{"compound": "monoclinic ZrO2", "system": "Ti-La pair (Ti_Zr–La_Zr)", "method": "HSE", "(0/-) thermodynamic transition level above the valence band edge [eV]": 0.99, "(0/-) thermodynamic transition level below the conduction band edge [eV]": 4.22, "(-/2-) thermodynamic transition level above the valence band edge [eV]": 4.09, "(-/2-) thermodynamic transition level below the conduction band edge [eV]": 1.12}
{"compound": "ZnInGaO4", "space_group": "R3m", "system": "Be on In's site", "method": "r²SCAN with HSE06 band edges", "remark": "further charges may be stable", "(3+/2+) thermodynamic transition level above the valence band edge [eV]": 0.19, "(3+/2+) thermodynamic transition level below the conduction band edge [eV]": 2.82, "(2+/0) thermodynamic transition level above the valence band edge [eV]": 0.85, "(2+/0) thermodynamic transition level below the conduction band edge [eV]": 2.16, "(0/-) thermodynamic transition level above the valence band edge [eV]": 0.98, "(0/-) thermodynamic transition level below the conduction band edge [eV]": 2.03}
{"compound": "CsSeCN", "space_group": "Pnma, No. 62", "system": "H at an interstitial site (H_i)", "method": "r²SCAN+rVV10 with HSE06 band edges", "(+/0) thermodynamic transition level above the valence band edge [eV]": 1.97, "(+/0) thermodynamic transition level below the conduction band edge [eV]": 2.96, "(0/-) thermodynamic transition level above the valence band edge [eV]": 2.26, "(0/-) thermodynamic transition level below the conduction band edge [eV]": 2.67}
{"compound": "YSc3O6", "space_group": "Ia-3", "system": "interstitial Sc", "method": "r²SCAN with HSE06 band edges", "remark": "further charges may be stable", "(3+/2+) thermodynamic transition level above the valence band edge [eV]": 4.08, "(3+/2+) thermodynamic transition level below the conduction band edge [eV]": 1.33, "(2+/+) thermodynamic transition level above the valence band edge [eV]": 4.28, "(2+/+) thermodynamic transition level below the conduction band edge [eV]": 1.13}